Computed values

harmonic transition-state theory on RPBE//rev-vdW-DF2 predicts that CHOH* dissociation into CH* + OH* on the nitrogen-terminated (10-11) surface of ε-TaN has a log10 of the forward rate coefficient in s⁻¹ at 200 °C of 13.0, a log10 of the forward rate coefficient in s⁻¹ at 300 °C of 13.1, a log10 of the forward rate coefficient in s⁻¹ at 400 °C of 13.1 and a log₁₀(k_−1/s⁻¹), reverse step, per site with θ = 1 for each reacting adsorbate, T = 300 °C of -6.7.

harmonic transition-state theory on r2SCAN+rVV10//rev-vdW-DF2 gives the reaction Rh(CH2CHCCH2)* → Rh* + CH2CHCCH2* on Rh(211) (remark: the same calculation in rev-vdW-DF2 missed its lab check on barriers; the slab's lower magnetic state isn't used) a log10 of the forward rate coefficient in s⁻¹ at 200 °C of 8.8, a log10 of the forward rate coefficient in s⁻¹ at 300 °C of 9.4, a log10 of the forward rate coefficient in s⁻¹ at 400 °C of 9.9 and a log₁₀(k_−1/s⁻¹), reverse step, per site with θ = 1 for each reacting adsorbate, T = 300 °C of 11.3.